First-principles data

With AFQMC on cohesion (with the RPA's size correction), we obtain for BaSiN$_2$ [Cmce, No. 64] an AFQMC cohesive energy of 5.437 eV per atom and a correlation fraction of the cohesive energy (E$_{coh}$^corr/E$_{coh}$) of 41 %.
With AFQMC on cohesion (with the RPA's size correction), we obtain for Ga$_2$AlAsS$_3$ [Cm, No. 8] an AFQMC cohesive energy of 3.906 eV per atom and a correlation fraction of the cohesive energy (E$_{coh}$^corr/E$_{coh}$) of 40 %.
With AFQMC on cohesion (with the RPA's size correction), we obtain for CaGeN [C2/m] an AFQMC cohesive energy of 4.05 eV per atom and a correlation fraction of the cohesive energy (E$_{coh}$^corr/E$_{coh}$) of 52.3 %.
With AFQMC on cohesion (with the RPA's size correction), we obtain for Ba$_2$(O$_2$)F$_2$ [C2/m, No. 12] an AFQMC cohesive energy of 4.96 eV per atom and a correlation fraction of the cohesive energy (E$_{coh}$^corr/E$_{coh}$) of 36 %.
With AFQMC on cohesion (with the RPA's size correction), we obtain for Al$_4$TiO$_8$ [C2/m, No. 12] an AFQMC cohesive energy of 6.45 eV per atom and a correlation fraction of the cohesive energy (E$_{coh}$^corr/E$_{coh}$) of 32 %.
Calculations on LiAlGeSe$_4$ [I$\bar{4}$, No. 82] with AFQMC on cohesion (with the RPA's size correction) yield an AFQMC cohesive energy of 3.68 eV per atom and a correlation fraction of the cohesive energy (E$_{coh}$^corr/E$_{coh}$) of 40.5 %.
With AFQMC on cohesion (with the RPA's size correction), we obtain for Na$_2$SnBr$_4$ [Cmmm, No. 65] an AFQMC cohesive energy of 3.02 eV per atom and a correlation fraction of the cohesive energy (E$_{coh}$^corr/E$_{coh}$) of 35.1 %.
With AFQMC on cohesion (with the RPA's size correction), we obtain for SrCd$_2$Cl$_6$ [P$\bar{3}$1m, No. 162] an AFQMC cohesive energy of 3.20 eV per atom and a correlation fraction of the cohesive energy (E$_{coh}$^corr/E$_{coh}$) of 26.1 %.
With AFQMC on cohesion (with the RPA's size correction), we obtain for ilmenite-type MgSnO$_3$ [R$\bar{3}$, No. 148] an AFQMC cohesive energy of 5.01 eV per atom and a correlation fraction of the cohesive energy (E$_{coh}$^corr/E$_{coh}$) of 40 %.
Calculations on KZnP [P6$_3$/mmc, No. 194] with AFQMC on cohesion (with the RPA's size correction) yield an AFQMC cohesive energy of 2.45 eV per atom and a correlation fraction of the cohesive energy (E$_{coh}$^corr/E$_{coh}$) of 50 %.
With AFQMC on cohesion (with the RPA's size correction), we obtain for MgIn2GeN4 [I-42m] an AFQMC cohesive energy of 4.162 eV per atom and a correlation fraction of the cohesive energy (E$_{coh}$^corr/E$_{coh}$) of 52 %.
With AFQMC on cohesion (with the RPA's size correction), we obtain for ordered Mg$_{0.5}$Hg$_{0.5}$Te [P$\bar{4}$m2, No. 115] an AFQMC cohesive energy of 2.37 eV per atom and a correlation fraction of the cohesive energy (E$_{coh}$^corr/E$_{coh}$) of 45 %.
With AFQMC on cohesion (with the RPA's size correction), we obtain for ordered Mg$_{0.5}$Cd$_{0.5}$O [R$\bar{3}$m, No. 166] an AFQMC cohesive energy of 4.13 eV per atom and a correlation fraction of the cohesive energy (E$_{coh}$^corr/E$_{coh}$) of 40.2 %.
Calculations on Mg$_2$ZnAs$_2$ [P3m1, No. 156] with AFQMC on cohesion (with the RPA's size correction) yield an AFQMC cohesive energy of 2.68 eV per atom and a correlation fraction of the cohesive energy (E$_{coh}$^corr/E$_{coh}$) of 49.4 %.
With AFQMC on cohesion (with the RPA's size correction), we obtain for CaC$_2$ [I4/mmm, No. 139] an AFQMC cohesive energy of 5.80 eV per atom and a correlation fraction of the cohesive energy (E$_{coh}$^corr/E$_{coh}$) of 28 %.
Calculations on Sc2TeSe2 [Immm] with AFQMC on cohesion (with the RPA's size correction) yield an AFQMC cohesive energy of 4.785 eV per atom and a correlation fraction of the cohesive energy (E$_{coh}$^corr/E$_{coh}$) of 36 %.
With AFQMC on cohesion (with the RPA's size correction), we obtain for SiTe [Cmc2$_1$, No. 36] an AFQMC cohesive energy of 3.62 eV per atom and a correlation fraction of the cohesive energy (E$_{coh}$^corr/E$_{coh}$) of 50 %.
With AFQMC on cohesion (with the RPA's size correction), we obtain for scheelite-type CaMoO$_4$ [I4$_1$/a, No. 88] an AFQMC cohesive energy of 5.88 eV per atom and a correlation fraction of the cohesive energy (E$_{coh}$^corr/E$_{coh}$) of 49 %.
Calculations on SrMg$_5$P$_4$ [P$\bar{3}$m1, No. 164] with AFQMC on cohesion (with the RPA's size correction) yield an AFQMC cohesive energy of 3.262 eV per atom and a correlation fraction of the cohesive energy (E$_{coh}$^corr/E$_{coh}$) of 39 %.
Calculations on SrCd$_2$P$_2$ [P$\bar{3}$m1, No. 164] with AFQMC on cohesion (with the RPA's size correction) yield an AFQMC cohesive energy of 2.82 eV per atom and a correlation fraction of the cohesive energy (E$_{coh}$^corr/E$_{coh}$) of 47.7 %.
With AFQMC on cohesion (with the RPA's size correction), we obtain for 2H delafossite AgAlO$_2$ an AFQMC cohesive energy of 5.15 eV per atom and a correlation fraction of the cohesive energy (E$_{coh}$^corr/E$_{coh}$) of 38 %.
Calculations on anti-Ruddlesden–Popper Ba4As2O [I4/mmm] with AFQMC on cohesion (with the RPA's size correction) yield an AFQMC cohesive energy of 4.01 eV per atom and a correlation fraction of the cohesive energy (E$_{coh}$^corr/E$_{coh}$) of 40.6 %.
Calculations on Al$_3$BC$_3$ [P6$_3$/mmc, No. 194] with AFQMC on cohesion (with the RPA's size correction) yield an AFQMC cohesive energy of 5.761 eV per atom and a correlation fraction of the cohesive energy (E$_{coh}$^corr/E$_{coh}$) of 28 %.
Calculations on Ag$_2$BeSiS$_4$ [I$\bar{4}$, No. 82] with AFQMC on cohesion (with the RPA's size correction) yield an AFQMC cohesive energy of 3.972 eV per atom and a correlation fraction of the cohesive energy (E$_{coh}$^corr/E$_{coh}$) of 40 %.